crystal & space group & case & functional & remark & result & experiment \\
\hline
tetragonal Pb$_3$S$_2$Se & I4/mmm, No. 139 & (110) facet, 11.9 Å thick & PBEsol & - & ionisation energy 4.4 eV & - \\
Ti3Ag & Pm-3m & (111) surface, 4.7 Å film & r²SCAN & doubtful & density of states at the Fermi level 1.901 states/eV per atom & - \\
cubic Na$_3$AgIn$_2$ & Fd$\bar{3}$m, No. 227 & neutral v$_{\mathrm{Ag}}$, vs. pure elements, 24 atoms/cell & PET-OMat-S (machine-learned potential) & - & defect formation energy 0.6 eV & - \\
monoclinic ordered Zr$_{0.5}$Ti$_{0.5}$H$_2$ & C2/m, No. 12 & neutral C$_{\mathrm{i}}$, 24-site supercell & LAK & - & electronic density of states near the Fermi level (within about 0.4 eV) 0.348 states/eV per atom & - \\
orthorhombic HfSnO$_4$ & Cmmm, No. 65 & F$_{\mathrm{O}}$ (next to 2 Hf and 1 Sn), 25% F-doped, +3% (001) epitaxial strain ({001} in tetragonal indexing) & PBEsol & - & unit-cell parameter a 6.977 Å; lattice constant b 7.029 Å; c-axis lattice parameter 3.363 Å; average distance from the dopant site to its 3 nearest neighbors 2.241 Å; relative variation of the volume per atom 6.816 % & - \\
orthorhombic YAlO$_3$ (yttrium monoaluminate) & Imma, No. 74 & Ti$_{\mathrm{Y}}$, substitution level 1/8 & PBE & - & unit-cell parameter a 5.254 Å; lattice constant b 7.500 Å; c-axis lattice parameter 5.237 Å; average distance from the dopant site to its 5 nearest neighbors 2.132 Å; relative variation of the volume per atom -0.681 % & - \\
trigonal GaAl$_2$PAs$_2$ & P3m1, No. 156 & - & PBEsol & - & unit-cell parameter a 3.963 Å; c-axis lattice parameter 9.703 Å & - \\
CrCl$_3$ (chromium trichloride) & - & sheet & PET-OMat-S (machine-learned potential) & - & formation enthalpy -1.4 eV atom⁻¹ & - \\
monoclinic ordered HfS$_{1.25}$Se$_{0.5}$Te$_{0.25}$ & Cm, No. 8 & - & PET-MAD-S 1.6 (machine-learned potential) & - & G$_{VRH}$ 28.56 GPa; VRH Young's modulus 70.54 GPa; Γ-point frequency of the computational cell's topmost phonon branch 310.6 cm^-1 & - \\
orthorhombic ordered In$_{0.5}$Al$_{0.5}$Bi & Amm2, No. 38 & (010) facet, 12.1 Å thick & MACE-MPA-0 (machine-learned potential) & - & surface formation energy 0.2 J/m^2 & - \\
cubic GaF$_3$ (gallium trifluoride) & Pm$\bar{3}$m, No. 221 & - & HSE06@PBE & - & theoretical band gap E$_g$ 6.2 eV & GaF3 (R-3c): band gap = 9.8 eV \\
monoclinic MoSSe & C2/m, No. 12 & sheet, 1 monolayer & rev-vdW-DF2 & - & EA 4.1 eV & - \\